At the r2SCAN+D3(BJ) level, rhombohedral BiSnSe3 [R-3] (-1.6% equibiaxial strain in (0001)) shows a V/N of 28.8 Å3/atom.
According to DFT (r2SCAN), tetragonal Mo6AlNb [P4/mmm] (+3% equibiaxial strain in (001)) has a V/N of 16.3 Å3/atom.